Task: estimate the r²SCAN+rVV10 result for one CH4 molecule in hydrogenated amorphous silicon carbonitride (SiCN:H) with 21% H (modelled as Si46N32C26H28) (at one cell's bottleneck, in a ring of 9 Si, 4 C and 5 N atoms, centred 1.18 Å from the nearest atom of the undisturbed glass, closest contact H to H 1.65 Å, at the transition state) (remark: the glass is a bond-switching model; for the intact gas, which may also react with the glass).
Answer: harmonic wavenumber of the guest with the glass held still (13th highest mode) 410 cm-1 and harmonic wavenumber of the guest with the glass held still (14th highest mode) 320 cm-1

Q: What does r²SCAN give for the F-O pair (F off-centre on a vacant Ru site and interstitial O) in ruthenium (Ru) (P63/mmc) (96-site supercell, 3.32 Å apart, sharing no host neighbours, F beside 3 Ru, O beside 4 Ru) (remark: not checked against measurements; may include binding to the vacancy beside F; the interaction reaches far, so further shells and periodic images may matter)?
A: The binding energy (positive if they attract) is 0.132 eV.

Q: What does r²SCAN+rVV10 give for the reaction Al(CH3)3(g) → Al(CH3)2* + CH3* (dissociative adsorption; Al(CH3)2 goes to the Ge rest atom and CH3 to the Ge adatom) at an adatom and the nearest rest atom (bare Ge and bare Ge) on adatom-reconstructed clean Ge(111)-2×2 (1.66 nm² supercell)?
A: The Al-Ge distance at the transition state (a bond that the reaction forms) is 2.59 Å, the C-Ge distance at the transition state (a bond that the reaction forms) is 2.37 Å, the Al-C distance at the transition state (a bond that the reaction breaks) is 2.16 Å and the lower bound on the transition state's imaginary frequency is 350 cm-1.

Task: estimate the r²SCAN ΔSCF on r²SCAN+rVV10 geometries result for a surface O atom (bonded to H and Si, and to Ru of the adsorbate; level with the adsorbate-free surface's top heavy atom) beside the adsorbed product of the step O-Ru(C5H5)* + O3 → O-Ru(C5H5O3)* (earlier: RuCp2 binds at O-H and loses Cp as CpH) on silanol-terminated SiO$_{2}$ (α-cristobalite, (101) face) with 4.9 single ≡Si–OH sites per nm² (adsorbate coverage of 0.61 per nm²) (remark: its lab check passed, but had no case like this; the product may have lower forms).
Answer: core-level O 1s binding energy (from the vacuum level of the adsorbate-free surface, calibrated to one measured line) 539.11 eV, core-level O 1s binding-energy shift (relative to the substrate's own line) 1.14 eV, initial-state part of the O 1s shift (relative to the substrate's own line) 1.07 eV and final-state (screening) part of the O 1s shift (relative to the substrate's own line) 0.07 eV

Task: estimate the optB88-vdW//rev-vdW-DF2 result for the reaction Zr(MeCp)* → Zr(cyclo[C(CH2)CHCHCHCH])* + H* on Al-terminated D023-ZrAl3(110) (remark: this method puts whole depositions too far uphill).
Answer: reaction energy (each species adsorbed separately) 0.31 eV

Q: What does DD-PBE0 on r²SCAN geometries give for an additional iridium atom in the amorphous GeSe$_{2}$ matrix (ground-state site in each structural model, averaged over models) (remark: not checked against measurements; a learned potential made the glass; the guest binds to a flaw of the glass in some cells; inside a band)?
A: The transition level above valence band (+2/+1) is -0.12 eV.

Task: estimate the HSE06 ΔSCF on r²SCAN geometries result for an In atom (neighbours O at 2.02, 2.28, 2.31, 2.35 and 2.55 Å; H at 1.72 Å; nearest metal In at 3.27 Å; 1.72 Å from the defect) at an O vacancy holding one H (charge -1; as H on metal; the missing O was bonded to 3 In and 1 Ga; nearest metals Ga at 1.7 Å, In at 1.9 Å, In at 2.4 Å, In at 2.5 Å and In at 3.6 Å) in amorphous In-Ga oxide (In:Ga = 3:1) (remark: not checked against measurements; a learned potential made the glass; it may ionize in a larger cell; metals trap two of the electrons, and in HSE06 such forms are almost never as stable as charge +1; without the cell's charged background, about 0.2 eV higher per unit of positive charge).
Answer: core-level In 3d binding-energy shift (relative to its element's mean in the defect-free film) -0.03 eV

Q: What does GGA-PBEsol give for Co (P63/mmc) (in tension along [2-1-10], other stresses relaxed)?
A: The strain energy (at 8.8% tensile strain) is 49.8 meV/atom and the strain energy (at 10% tensile strain) is 59.7 meV/atom.

Task: estimate the HSE result for vacancy-compensated Na-doped Pca2₁ HfO$_{2}$, Na on 6.25% of cation sites and vacancies on 4.69% of O sites (zero external stress, random alloy modelled by one Hf$_{30}$Na$_{2}$O$_{61}$ SQS) (remark: not checked against measurements; the polar phase is strongly distorted).
Answer: calculated band gap (counting any defect levels) 5.60 eV

Task: estimate the r²SCAN result for a regular Si-Si bond with added H near the interface of SiO$_{2}$ on relaxed Si$_{0.5}$Ge$_{0.5}$(001) (0.7 Å from interface 2 on the Si$_{0.5}$Ge$_{0.5}$ side) (remark: one site in one model; the passivant doesn't stay bonded at the defect; not checked against measurements).
Answer: binding energy (positive if bound) relative to a free H atom (Fermi level at the CBM of Si0.5Ge0.5) 1.62 eV

Q: What does ωB97M-V/SMD//B3LYP-D4 give for Si(OH)F$_{2}$–OSiH$_{3}$ + H2O (aqueous Si–O cleavage, SiO$_{2}$ cluster model) (4 additional explicit water molecules, pure water, associative mechanism) (remark: this method missed its lab check; in ωB97M-V/SMD it lies below a neighboring minimum, so is no barrier from that side)?
A: The Gibbs energy of the fourth transition state relative to the separated reactants (Si-O breaks, 25 °C) is 39.0 kJ/mol.

Q: What does GGA-PBEsol give for the band of the bend of OH bonded to two Sr (mixed with the Ti-O stretch of OH bonded to two Sr and Ti; skeletal bend at OH bonded to two Sr and Ti; 5 modes per cell) on hydroxylated tetragonal SrTiO3(001), SrO-ended, with 3.3 OH that bridge two Sr and 3.3 lattice OH per nm² (1.2 nm² cell) (remark: such values missed their lab check in r2SCAN+rVV10; the real surface's full reconstruction is left out)?
A: The harmonic wavenumber (intensity-weighted mean) is 471 cm-1.

Task: estimate the r²SCAN result for vacancy-assisted calcium migration in AlMo$_{3}$ (Pm$\bar{3}$n) (substituting for Mo, as a complex with a vacant Mo site) (remark: not checked against measurements; an upper bound; activation energies built on it missed their lab check).
Answer: migration barrier (along [010]) 4.55 eV, upper bound on the migration barrier (in all three dimensions) 4.79 eV and top of the highest hop in which the guest moves (above the lowest guest-vacancy pair) 2.56 eV

Q: What does r²SCAN give for N trapped at a vacancy of Mo in Mo2C (Pbcn) (N next to 5 Mo, host C displaced off the lattice sites) (remark: rough, from a coarse k-mesh)?
A: The relaxation volume is 0.0 Å³.

Q: What does RPBE on rescaled r²SCAN geometries give for a freestanding 1.84 nm thick membrane with (001) surface orientation, made of PdSi (Pnma) (atomic layers: 24, termination: Si on Pd (both surfaces), as-cut outer layer spacing: 0.73 Å) (remark: this method missed its lab check on elements' work functions)?
A: The work function is 4.52 eV.

Q: What does binary-encounter-Bethe (BEB) theory on G0W0 levels//ωB97X-D3(BJ) give for gaseous BiH3 (name: bismuth trihydride) (remark: this method missed its lab check)?
A: The peak total electron-impact ionization cross section is 6.54 Å².

Q: What does PBEsol on r²SCAN geometries give for Al migration by the vacancy mechanism in Ni2Si (Pnma) (on Ni's site, paired with a vacancy of Ni, axes b < a < c, rich limits set by the pure elements or spontaneous vacancies, ignoring other compounds) (remark: the same calculation in r2SCAN missed its lab check; diffusion in real samples may be far faster)?
A: The activation energy of diffusion with equilibrium vacancies (Ni-rich) is 2.43 eV and the activation energy of diffusion with equilibrium vacancies (Si-rich) is 1.50 eV.

Task: estimate the ωB97M-V//ωB97X-D3(BJ) result for the gas-phase dissociative ionization e⁻ + Co(vtms)(CO)2(NO) → Co(vtms)(CO)(NO) + CO⁺ + 2 e⁻ (vtms: vinyltrimethylsilane) (remark: not checked against measurements; spin-contaminated).
Answer: thermochemical threshold energy at 0 K 15.02 eV

Q: What does TASK give for a Ga vacancy near the interface of Al2O3 on In0.5Ga0.5As(110) (1.0 Å into the In0.5Ga0.5As from interface 1, the upper (110) face of In0.5Ga0.5As against Al2O3, at a site bonded to 3 As + 1 O) (remark: one site in one model; one charge is only metastable; includes a wider rearrangement of the stack; the carrier is trapped on other atoms nearby; not converged with the cell's size; the same calculation in HSE06 missed its lab check)?
A: The transition level above valence band of In0.5Ga0.5As (-1/-2) is 1.10 eV.

Task: estimate the HISS result for In$_{i}$ in zinc blende InP (μ$_{tot}$(q = +2) = 1 μB, μ$_{tot}$(q = +1) = 0 μB) (remark: such values missed their lab check).
Answer: vertical emission energy if radiative (electron capture at charge +2) 0.47 eV, vertical photoionization energy (electron release from charge +1) 0.90 eV, vertical emission energy if radiative (hole capture at charge +1) 0.83 eV and vertical photoionization energy (hole release from charge +2) 1.26 eV

Q: What does r²SCAN+rVV10 give for the band of the antisymmetric La-O stretch of O bonded to Hf and three La (one mode per cell) at the reacting site after the step HfCl4 → HfCl3* + Cl* on pristine hexagonal La$_{2}$O$_{3}$(0001) (1.2 nm² surface cell) (remark: such values missed their lab check in r2SCAN+rVV10; other bonds also changed, which the equation doesn't show; the product may have lower forms; less sure, as it couples to atoms that were held)?
A: The harmonic wavenumber is 403 cm-1.

Task: estimate the transition-state theory with Eckart tunneling on ωB97M-V//ωB97X-D3(BJ) result for the gas-phase oxidative addition Rh(Me-amd)(CO) + CH4 → RhH(Me-amd)(CH3)(CO) (Me-amd: N,N'-dimethylacetamidinate) (remark: this method missed its lab check on rates; overstated, as the saddle lies below the reactants; may be far slower at low pressure).
Answer: log10 of the rate constant in cm³ molecule⁻¹ s⁻¹ (100 °C, high-pressure limit) -12.3, log10 of the rate constant in cm³ molecule⁻¹ s⁻¹ (200 °C, high-pressure limit) -12.5, log10 of the rate constant in cm³ molecule⁻¹ s⁻¹ (300 °C, high-pressure limit) -12.5 and log10 of the rate constant in cm³ molecule⁻¹ s⁻¹ (400 °C, high-pressure limit) -12.5

Q: What does HSE06-D3(BJ)//r²SCAN+rVV10 give for the etch step H2O2(g) → H2O (near the surface, with no covalent bond to it) + O (on the site's own Si and its neighbour Si), with the surface's Si-Si parted (the first reaction of H2O2 near the Si-Si back bond of (*Si)(*SiH)SiF2; once the site has reacted with 1 HF) on Si(110), with one H on each top Si atom (1.25 nm² cell) (remark: not checked against measurements)?
A: The adsorption energy before reaction (negative if bound) is -0.28 eV and the reaction energy (from the separated reactants to the product) is -5.47 eV.

Q: What does r²SCAN give for cleavage fracture on a (111) plane decorated with In_Rh substitutional defects in Rh (Fm$\bar{3}$m) (In coverage 4.0 atoms nm⁻² or 1 per 4 primitive 1×1 cells, no net cell charge, cleavage through a 2.19 Å interlayer gap) (remark: r2SCAN probably overstates the clean faces' magnetism)?
A: The largest atomic magnetic moment (at a rigid opening of 2.2 Å) is 0.41 μB and the largest atomic magnetic moment (rigidly separated, far apart) is 0.41 μB.